According to r2SCAN, the (211) surface of K3Pt4In4 in I-43m has a surface energy of 0.63 J/m².